First-principles data

PdAu4 (C2/m), (201) surface, ending in PdAu4 over PdAu4 by r2SCAN => direction-averaged surface stress (tensile positive) 2.6 N/m
Ag2Cr2GeS6(001) surface (C2/m, No. 12), terminated by half a layer of Ag, with 3 S beneath by r2SCAN => direction-averaged surface stress (tensile positive) -0.5 N/m
K2CdPb (Cmcm), (001) surface, ending in half a plane of Cd over K2Pb by r2SCAN => direction-averaged surface stress (tensile positive) 0.1 N/m
Pb2ZrTiO6 (P4mm), (110) surface, ending in half a plane of Pb2O2 over ZrTiO4 by r2SCAN => direction-averaged surface stress (tensile positive) 1.4 N/m
Sr4Bi3(110) surface (I-43d, No. 220), terminated by half a layer of Sr, with Bi beneath by r²SCAN+rVV10 => direction-averaged surface stress (tensile positive) -0.9 N/m
Co6Ge2B(011) surface (Amm2, No. 38), Co-terminated, with Ge beneath by r2SCAN => direction-averaged surface stress (tensile positive) 2.8 N/m
PbPo(110) surface (Fm-3m, No. 225), terminated by half a layer of PbPo, with PbPo beneath by r²SCAN+rVV10 => direction-averaged surface stress (tensile positive) 0.2 N/m
CaSn(110) surface (Cmcm, No. 63), Ca-terminated, with Sn beneath by r2SCAN => direction-averaged surface stress (tensile positive) 0.1 N/m